{"compound": "wet etching of the Si-O bond of SiF3-OAl(OH)3⁻ by HF (cluster model of a silicate of Al)", "system": "3 additional explicit waters, etchant concentration 1 mol/L, associative mechanism, alternative to the lowest-energy path located", "method": "ωB97M-V/C-PCM//B3LYP-D4", "remark": "this method missed its lab check; the metal has fewer neighbors than in many solids, so may react far more easily than its film; the metal may hold too few waters; forms with a further bridge, which can be much lower, were left out", "Gibbs energy of activation at 25 °C taken as the largest increase from the reactants or any preceding minimum [kJ mol⁻¹]": 37.1}
{"compound": "aqueous cleavage of the Ga-O bond of Ga(OH)2(H2O)-OSn(OH)3 (a cluster model of an oxide of In, Ga, Zn or Sn, such as IGZO or ITO) by water", "system": "hydrolysis in pure H₂O, 3 explicit waters in addition to the reactants", "method": "LC-ωPBE-D3(BJ)/SMD//B3LYP-D4", "remark": "this method missed its lab check; the metal has fewer neighbors than in many solids, so may react far more easily than its film; the metal may hold too few waters; ωB97M-V's barriers on metals are below measured ones; forms with a further bridge, which can be much lower, were left out", "Gibbs energy of activation at 25 °C taken as the largest increase from the reactants or any preceding minimum [kJ mol⁻¹]": 30.1, "log₁₀(k_TST/s⁻¹) per bond (pure H₂O, 25 °C)": 7.5}
{"compound": "HF-assisted H2O2 oxidation of the Si-Si bond of the Si model cluster SiHF2-SiH3 in aqueous solution", "system": "stepwise oxidation mechanism, with 3 additional explicit waters, etchant as a preformed complex at 1 M", "method": "LC-ωPBE-D3(BJ)/SMD//B3LYP-D4", "remark": "this method missed its lab check", "Gibbs energy of activation at 25 °C taken as the largest increase from the reactants or any preceding minimum [kJ mol⁻¹]": 74.9, "log10 of the Eyring rate constant per bond (s⁻¹) at 25 °C and 1 M preassociated etchant": -0.3}
{"compound": "Si–Ge scission of Si(OSiH3)2(GeH3)–GeH3 (cluster model, SiGe under native oxide) by F⁻ in aqueous solution", "system": "associative pathway, 3 additional explicit waters, etchant concentration 1 mol/L", "method": "ωB97M-V/C-PCM//B3LYP-D4", "remark": "this method missed its lab check; ωB97M-V's barriers for Ge and SiGe are far above those from measured etch rates", "Gibbs energy of activation at 25 °C taken as the largest increase from the reactants or any preceding minimum [kJ mol⁻¹]": 31.1, "log10 of the per-bond transition state theory rate in s⁻¹ at 25 °C in 1 M etchant": 7.3}
{"compound": "aqueous-phase Si-H oxidation of SiF3-H by H2O2 with NH3", "system": "3 additional explicit solvent waters, etchant standard state 1 mol/L, etchant pieces together from the start, non-lowest alternative, multistep oxidation", "method": "PBE0-D3(BJ)/SMD//B3LYP-D4", "remark": "this method missed its lab check; rough, as a constrained structure stands in for a saddle", "Gibbs energy of activation at 25 °C taken as the largest increase from the reactants or any preceding minimum [kJ mol⁻¹]": 63.5}
{"compound": "splitting of the Zr–N bond of Zr(OH)3-NHZr(OH)3 (a molecular model of the oxidised surface of zirconium nitride) on reaction with HCl in water", "system": "1 M pre-complexed etchant, +3 explicit H2O, new metal-ligand bond forms first", "method": "LC-ωPBE-D3(BJ)/SMD//B3LYP-D4", "remark": "this method missed its lab check; the metal has fewer neighbors than in many solids, so may react far more easily than its film; the metal may hold too few waters; ωB97M-V's barriers on metals are below measured ones; forms with a further bridge, which can be much lower, were left out", "Gibbs energy of activation at 25 °C taken as the largest increase from the reactants or any preceding minimum [kJ mol⁻¹]": 49.9, "log10 of the Eyring rate constant per bond (s⁻¹) at 25 °C and 1 M preassociated etchant": 4.1}
{"compound": "aqueous cleavage of the Ge-O bond of Ge(GeH3)3-OH (a cluster model of germanium) by HF2⁻", "system": "3 additional explicit waters, etchant concentration 1 mol/L, associative mechanism, alternative to the lowest-energy path located", "method": "r2SCAN-D4/SMD//B3LYP-D4", "remark": "this method missed its lab check; rough, as a constrained structure stands in for a saddle", "Gibbs energy of activation at 25 °C taken as the largest increase from the reactants or any preceding minimum [kJ mol⁻¹]": 46.7}
{"compound": "wet-etch step in which aqueous OH⁻ breaks the Ge-Se bond of the GeSe cluster model GeH2(OH)-SeGeH3", "system": "adduct-free direct pathway, 1 M etchant, 3 added explicit waters", "method": "ωB97M-V/SMD//B3LYP-D4", "remark": "this method missed its lab check", "Gibbs energy of activation at 25 °C taken as the largest increase from the reactants or any preceding minimum [kJ mol⁻¹]": 41.5, "log10 of the per-bond transition state theory rate in s⁻¹ at 25 °C in 1 M etchant": 5.5, "log k2 (Eyring, per bond, k2 in M⁻¹ s⁻¹, 25 °C, infinite dilution)": 5.5}
{"compound": "the aqueous oxidation of the Si-H bond of SiH2(SiH3)-H (a cluster model of silicon) by H2O2 with HF", "system": "3 further explicit waters, etchant at 1 mol/L, its parts already together, multistep oxidation", "method": "r2SCAN-D4/SMD//B3LYP-D4", "remark": "this method missed its lab check", "Gibbs energy of activation at 25 °C taken as the largest increase from the reactants or any preceding minimum [kJ mol⁻¹]": 105.3, "log10 of the Eyring rate constant per bond (s⁻¹) at 25 °C and 1 M preassociated etchant": -5.7}
{"compound": "Ge-Ge bond cleavage by HF in the germanium cluster model Ge(OH)2F-GeH3 in water", "system": "associative pathway, 3 additional explicit waters, etchant concentration 1 mol/L", "method": "PBE0-D3(BJ)/SMD//B3LYP-D4", "remark": "this method missed its lab check; ωB97M-V's barriers for Ge and SiGe are far above those from measured etch rates", "Gibbs energy of activation at 25 °C taken as the largest increase from the reactants or any preceding minimum [kJ mol⁻¹]": 170.7, "log10 of the per-bond transition state theory rate in s⁻¹ at 25 °C in 1 M etchant": -17.1}
{"compound": "cluster-model (Si10, H-capped, (111)-like) corner SiF-Si bond under oxidation by HO2⁻ in aqueous solution", "system": "multistep oxidation in 1 M etchant with 3 extra explicit solvent waters", "method": "r2SCAN-D4/SMD//B3LYP-D4", "remark": "this method missed its lab check", "ΔG‡ at 25 °C (maximum rise in G from the reactants or any prior on- or off-path minimum) [kJ mol⁻¹]": 55.2, "log10 of the per-bond transition state theory rate in s⁻¹ at 25 °C in 1 M etchant": 3.1}
{"compound": "the aqueous cleavage of the Si-O bond of Si(OSiH3)F2-OSiH3 (a cluster model of SiO2) by HF2⁻", "system": "1 further explicit water, etchant at 1 mol/L, an alternative to the lowest path found, associative path", "method": "r2SCAN-D4/SMD//B3LYP-D4", "remark": "this method missed its lab check; with so few waters the barrier may be far off", "Gibbs energy of activation at 25 °C taken as the largest increase from the reactants or any preceding minimum [kJ mol⁻¹]": 42.2}
{"compound": "HCl-assisted H2O2 oxidation of the Si-Si bond of the Si model cluster SiH(SiH3)F-SiH3 in aqueous solution", "system": "microsolvated with 3 more H2O, 1 mol/L etchant, pre-formed etchant complex, alternative route, oxidation in a single step", "method": "ωB97M-V/SMD//B3LYP-D4", "remark": "this method missed its lab check", "Gibbs energy of activation at 25 °C taken as the largest increase from the reactants or any preceding minimum [kJ mol⁻¹]": 99.0}
{"compound": "NH3-assisted hydrolysis of the Si–N bond in the silicon nitride cluster model Si(OH)2F-NHSiH3 in aqueous solution", "system": "3 additional explicit waters, etchant concentration 1 mol/L, associative mechanism, alternative to the lowest-energy path located", "method": "ωB97M-V/SMD//B3LYP-D4", "remark": "this method missed its lab check; a structure keeps a stray imaginary mode; ωB97M-V's Si-N barriers are far below those from measured etch rates", "Gibbs energy of activation at 25 °C taken as the largest increase from the reactants or any preceding minimum [kJ mol⁻¹]": 36.7}
{"compound": "water-induced splitting of the Si–N linkage of Si(OH)3-NHSi(NH2)3 (a molecular model of silicon nitride) in aqueous media", "system": "in pure water, 3 extra waters treated explicitly, associative pathway other than the most favorable one found", "method": "ωB97M-V/SMD//B3LYP-D4", "remark": "this method missed its lab check; ωB97M-V's Si-N barriers are far below those from measured etch rates", "Gibbs energy of activation at 25 °C taken as the largest increase from the reactants or any preceding minimum [kJ mol⁻¹]": 83.2}
{"compound": "hydrolytic Si–H bond scission in Si(SiH3)2F–H promoted by the acid H3O⁺ in aqueous solution (silicon cluster model)", "system": "associative pathway, 3 additional explicit waters, etchant concentration 1 mol/L", "method": "DLPNO-CCSD(T)/CBS//B3LYP-D4 plus ωB97M-V/SMD solvation", "remark": "this method missed its lab check; probably too high, as the hydronium must stay beside the bond", "Gibbs energy of activation at 25 °C taken as the largest increase from the reactants or any preceding minimum [kJ mol⁻¹]": 120.0, "log10 of the per-bond transition state theory rate in s⁻¹ at 25 °C in 1 M etchant": -8.2}